With GFN1-xTB (tight binding), we obtain for Pt2NbSSe5 (P3m1, no. 156) (under 3 GPa pressure) a density of states within about 0.2 eV of the Fermi level of 1.066 states/eV per atom.

Calculations on PdCr2Te6 (P-31m, no. 162) (-0.5% uniaxial strain parallel to [11-20]) with hybrid DFT (HSE06) yield a largest spin moment on one atom of 3.157 μB.

Calculations on In4CdP4S (R3m, no. 160) (biaxially strained by +1% in the (0001) plane) with DFT-PBEsol yield a hole mass (harmonic mean over directions) of 0.130 m_e, an energy relative to the unstrained cell of 1.959 meV/atom and a mean in-plane stress, positive in tension of 1.281 GPa.

With MACE-MPA-0 (machine-learned potential), we obtain for Co3Pd2Ni3 (P3m1) a lowest optical phonon at the zone centre (negative if imaginary) of 50.45 cm⁻¹.

With DFT (r2SCAN), we obtain for InAgGeSe4 (I-4, no. 82) a hole mass (harmonic mean over directions) of 0.447 m_e.

With HSE06+D3(BJ), we obtain for XeC2O4F2 (C2/m) (at 3 GPa) a calculated band gap of 4.6 eV.

Calculations on Al4Pt2V (R-3m, no. 166) (+1% uniaxial strain parallel to [1-100]) with DFT (r2SCAN) (remark: not the ground state) yield a net moment of 0.0 μB per atom.

With DFT (r2SCAN), we obtain for MoTi2C2 (P-6m2, no. 187) a lattice constant a of 3.080 Å, a lattice constant c of 14.82 Å, a density of 5.886 g/cm³ and a mean distance to the nearest neighbour of 2.099 Å.

Calculations on PbSn4SiN2 (P2/m, no. 10) with HISS (remark: without LO-TO splitting) yield a top optical phonon of 476 cm⁻¹.

With DFT-PBEsol, we obtain for Co2Nb3TiSi4 (C2, no. 5) a bulk modulus of 211 GPa.

Calculations on Sn2ZrO6 (P-31m, no. 162) with DFT-PBEsol yield an energy of formation of -2.3 eV per atom.

Calculations on NbZr4CN4 (R3m, no. 160) with PET-MAD-S 1.6 (machine-learned potential) yield a volume of 12 Å³ per atom.

Calculations on Ca2SnMg2Se5 (I4mm) (on the lattice of Pb2SnMg2Se5) with DFT (r2SCAN) yield a mean distance to the nearest neighbour of 2.801 Å and a mean distance from the Ca site to its 6 nearest neighbours of 2.991 Å.

Calculations on TaCsCl3 (P63/mmc, no. 194) with SCAN (remark: doubtful: a missing or small moment may come from starting with too little spin, or none) yield a calculated band gap of 0.0 eV.

With MS-B86bl, we obtain for AlFeCu2O4 (P-3m1, no. 164) (biaxially strained by +3% in the (10-10) plane) a largest spin moment on one atom of 0.998 μB.

Calculations on CdI2-type GeS2 with DFT (r2SCAN) (remark: doubtful: it includes the strain energy of another functional's geometry) yield an energy relative to the P3121 structure of 48.12 meV/atom.

With RPA@r2SCAN, we obtain for AlTaCo2 (P4/mmm, no. 123) an energy of formation of -0.3 eV per atom.

With SevenNet-l3i5 (machine-learned potential), we obtain for Nb4V2Mo3 (P-3m1) (-1% biaxial strain in the (0001) plane) a volume of 16 Å³ per atom.

Calculations on SnCdPb2Te4 (R3m, no. 160) (-1.5% uniaxial strain parallel to [0001]) with GW (G0W0@PBE) yield a calculated band gap of 0.4 eV.

Calculations on PbPdI6 (R-3m, no. 166) (biaxially strained by +0.75% in the (0001) plane) with DFT (r2SCAN) yield an energy relative to the unstrained cell of 0.249 meV/atom and a mean in-plane stress, positive in tension of 0.115 GPa.

Calculations on AuAgNa2Se2 (P-6m2, no. 187) (cell parameters taken from Na2AgAuTe2) with DFT (r2SCAN) yield a density of states within about 0.2 eV of the Fermi level of 0.046 states/eV per atom.

Calculations on Ca4Sb2S (I-42d, no. 122) with hybrid DFT (HSE06) yield a volume of 29 Å³ per atom.

Calculations on CClN (R3m) with HSE06+D3 yield a bulk modulus of 8 GPa.

Calculations on BeCN2 (I-42d) (-0.75% biaxial strain in the (001) plane) with DFT (r2SCAN) yield a hole mass (harmonic mean over directions) of 1.708 m_e, an energy relative to the unstrained cell of 0.620 meV/atom and a mean in-plane stress, positive in tension of -0.978 GPa.